First-principles data

PbZnSeTe (space group R3m) by r²SCAN+rVV10 => hole eff. mass (directional harmonic avg.) 0.356 m₀
CsNa2CuO2 (space group I4/mmm) by r2SCAN meta-GGA (remark: doubtful) => hole eff. mass (directional harmonic avg.) 2.931 m₀
Ba2Sr2Ti2Te7Se (space group P1) by DFT (PBEsol) => hole eff. mass (directional harmonic avg.) 0.623 m₀, G_H 10.93 GPa, Young's modulus (Voigt–Reuss–Hill average) 28.82 GPa, frequency of the highest optical mode at Γ in the computed cell 335.9 1/cm, VRH Poisson's ratio 0.319, longitudinal sound speed in the polycrystalline material 2.795 km/s
Fr2MoAgCl6 (space group Fm-3m) by r2SCAN meta-GGA => hole eff. mass (directional harmonic avg.) 2.965 m₀, max. atomic spin moment m_s 2.297 μB
Tl2PdCl3Br (space group Amm2) by WC => hole eff. mass (directional harmonic avg.) 0.567 m₀
Mg2TeSe (space group P4/nmm), 2 + 2 superlattice by DFT (PBEsol) => hole eff. mass (directional harmonic avg.) 0.487 m₀, G_H 36.43 GPa, Young's modulus (Voigt–Reuss–Hill average) 89.49 GPa, VRH Poisson's ratio 0.228, longitudinal sound speed in the polycrystalline material 4.751 km/s, isotropic aggregate V_S 2.819 km/s
Al2SiSe (space group I-42d) by MS2 => hole eff. mass (directional harmonic avg.) 0.616 m₀
Ga2Te2S3 (space group C2/m) by r²SCAN+rVV10 (remark: doubtful) => hole eff. mass (directional harmonic avg.) 0.227 m₀
ZnHgTi2O6 (space group R3) by DFT (PBEsol) => hole eff. mass (directional harmonic avg.) 1.433 m₀, G_H 35.37 GPa, Young's modulus (Voigt–Reuss–Hill average) 99.01 GPa, frequency of the highest optical mode at Γ in the computed cell 673.7 1/cm, VRH Poisson's ratio 0.400, longitudinal sound speed in the polycrystalline material 5.558 km/s
Ti3Pt3PbSi2 (space group Imm2) by DFT (PBEsol) => hole eff. mass (directional harmonic avg.) 0.742 m₀, G_H 64.91 GPa, Young's modulus (Voigt–Reuss–Hill average) 171.7 GPa, VRH Poisson's ratio 0.322, longitudinal sound speed in the polycrystalline material 4.910 km/s
Cs2SeF2Cl4 (space group I4/mmm) by r²SCAN+SOC => hole eff. mass (directional harmonic avg.) 1.853 m₀
RbNa2NbO4 (space group I-42m) by DFT-LDA (remark: doubtful) => hole eff. mass (directional harmonic avg.) 3.638 m₀
BeZn4STe4 (space group I-4) by PBEsol+D3(BJ) => hole eff. mass (directional harmonic avg.) 0.251 m₀
In2AlGaSSe3 (space group Cm) by r²SCAN+D3(BJ)-ATM+SOC => hole eff. mass (directional harmonic avg.) 0.365 m₀
MgCd3S3Se (space group Pm) by DFT-LDA => hole eff. mass (directional harmonic avg.) 0.354 m₀
Ba2LaAsO6 (space group Fm-3m) by SOGGA (remark: doubtful) => hole eff. mass (directional harmonic avg.) 1.646 m₀
K2SnBrI3 (space group Immm) by DFT (PBEsol) => hole eff. mass (directional harmonic avg.) 0.103 m₀
Ca2Nb2O7 (space group C2/m) by r²SCAN+D3(BJ) (remark: doubtful) => hole eff. mass (directional harmonic avg.) 1.936 m₀
KLaO2 (space group P63/mmc) by r²SCAN+D3(BJ)-ATM (remark: doubtful) => hole eff. mass (directional harmonic avg.) 1.792 m₀
LiYPdSn (space group F-43m) by WC => hole eff. mass (directional harmonic avg.) 0.253 m₀
Sb2ScAlO6 (space group R3m) by DFT (PBEsol) (remark: doubtful) => hole eff. mass (directional harmonic avg.) 1.521 m₀
Al4PAs3 (space group Pmm2) by rSCAN (remark: doubtful) => hole eff. mass (directional harmonic avg.) 0.320 m₀
LaScCu2O2Te2 (space group P4mm) by MS2 (remark: doubtful) => hole eff. mass (directional harmonic avg.) 0.396 m₀
CaSc2O4 (space group Fd-3m) by DFT (PBEsol) => hole eff. mass (directional harmonic avg.) 1.516 m₀, G_H 50.77 GPa, Young's modulus (Voigt–Reuss–Hill average) 136.3 GPa, C11 181.6 GPa, C12 124.8 GPa, C44 74.93 GPa
Ag4I3Br (space group I-42m) by DFT-LDA => hole eff. mass (directional harmonic avg.) 0.382 m₀
Sr2Ca2P2S (space group I4/mmm) by r²SCAN-L => hole eff. mass (directional harmonic avg.) 0.565 m₀
Rb2LuInI6 (space group Fm-3m) by r2SCAN meta-GGA => hole eff. mass (directional harmonic avg.) 0.499 m₀, frequency of the highest optical mode at Γ in the computed cell 130.0 1/cm
RbCs2TeH (space group P4/mmm) by DFT (PBEsol) (remark: doubtful) => hole eff. mass (directional harmonic avg.) 0.575 m₀
Hf4PtS6Se4 (space group P3m1) by BEEF-vdW => hole eff. mass (directional harmonic avg.) 0.333 m₀
K2YO6I (space group Fm-3m) by r2SCAN meta-GGA (remark: doubtful) => hole eff. mass (directional harmonic avg.) 1.825 m₀
BaTeI (space group Immm) by MVS => hole eff. mass (directional harmonic avg.) 1.336 m₀
PdPbF6 (space group R-3m) by r2SCAN meta-GGA (remark: doubtful) => hole eff. mass (directional harmonic avg.) 2.331 m₀